## TiN(111), with a full layer of F in the places of the next N versus amorphous HfO2 with 6.7 OH per nm², initial uptake of MoO2Cl2 with no inhibitor, precursor pressure at the surface 10 Pa
transition-state theory on r2SCAN+rVV10 (no better than guessing on published processes) results
remark: this method missed its lab check on sticking probabilities; first steps on ideal surfaces, not a film's selectivity; one patch of a glass that a learned potential made; the limits are for a further step that takes 1 s or no time; this approach missed its lab check on selectivity; uptake on F-covered TiN is rough
lower limit of log10 of the uptake rate on F-covered TiN over that on HfO2 (250 °C): -3.2
lower limit of log10 of the uptake rate on F-covered TiN over that on HfO2 (400 °C): -6.2
lower limit of log10 of the uptake rate on F-covered TiN over that on HfO2 (550 °C): -8.1
upper limit of log10 of the uptake rate on F-covered TiN over that on HfO2 (250 °C): 0.0
upper limit of log10 of the uptake rate on F-covered TiN over that on HfO2 (400 °C): -0.3
upper limit of log10 of the uptake rate on F-covered TiN over that on HfO2 (550 °C): -0.8